Simulation summary

intermetallic LaMg3Rh (space group P21/m) was studied in r2SCAN meta-GGA, where its average Bader volume per La atom equals 24.7 Å3, its average Bader volume per Mg atom equals 16.8 Å3 and its average Bader volume per Rh atom equals 41.5 Å3. Within r2SCAN meta-GGA, intermetallic Ca2Cu7Ga (space group P-4m2) is found to have an average Bader volume per Ca atom of 13.5 Å3, an average Bader volume per Cu atom of 17.0 Å3 and an average Bader volume per Ga atom of 17.7 Å3.